Computed values

Experimentally, F2 (solid) has a density of 1.9 g/cm³. According to r2SCAN+D3(BJ), F [Cmce] has a ρ of 2.457 g/cm^3, an average nearest-neighbour interatomic distance of 1.416 Å, an a-axis length of 4.912 Å, a lattice constant b of 3.244 Å, a c of 6.446 Å and a first-shell ⟨d⟩ at the F site of 1.416 Å.
According to DFT-PBEsol, ordered Sn2CdS1.5Te1.5 [P3m1] (on the lattice of Sn4Ge2S3Te3) has a density of electronic states g(E) within roughly 0.4 eV on either side of the Fermi level of 0.167 states/eV per atom.
At the DFT (LDA) level, ZnSnO3 [Amm2] shows a volume of 16.2 Å³ per atom.
According to BEEF-vdW, FeGa2Al6 [P-62m] (spins parallel) has a density of electronic states g(E) within roughly 0.4 eV on either side of the Fermi level of 0.344 states/eV per atom, a DOS spin polarization near E_F of 3.51 % and a largest atomic spin magnetic moment of 0.507 μ_B.
At the optB88-vdW level, Ag2HgSnSSe3 [Cm] shows an E_f of -0.27 eV per atom.
At the HSE06+D3 level, Hf2SnSSe5 [P3m1] (+2% biaxial strain in the (0001) plane) shows a theoretical electronic band gap of 1.29 eV.
At the PET-OMat-S (machine-learned potential) level, Ta2N [P-31m] (+0.75% biaxial strain in the (0001) plane) shows a volume of 13.6 Å³ per atom.
At the SevenNet-l3i5 (machine-learned potential) level, Rb2VBr5 [I4mm] (-2.4% uniaxial strain along [001]) shows a strain-induced change in total energy of 0.596 meV per atom and a stress along the uniaxial loading direction (positive for tension) of -0.209 GPa.
According to DFT-r2SCAN, CoNi2Cu2 [Imm2] has a ρ of 9.212 g/cm^3, an average nearest-neighbour interatomic distance of 2.463 Å, an a-axis length of 2.479 Å, a lattice constant b of 3.564 Å, a c of 12.38 Å and a mean distance between the cobalt site and the 12 closest atoms of 2.490 Å.
At the WC level, A15 Nb3Ge shows a density of electronic states g(E) within roughly 0.2 eV on either side of the Fermi level of 1.423 states/eV per atom.
According to r2SCAN+rVV10, Ru3CoCu6Al2 [Cm] has a density of electronic states g(E) within roughly 0.4 eV on either side of the Fermi level of 0.531 states/eV per atom, a DOS spin polarization near E_F of -10.73 % and a largest atomic spin magnetic moment of 2.053 μ_B.
When unstrained ZnS (8H, P63mc) is measured, the band gap is 3.83 eV. At the DFT-r2SCAN level, 8H-ZnS [P63mc] (+2.4% biaxial strain in the (11-20) plane) shows a theoretical electronic band gap of 2.43 eV.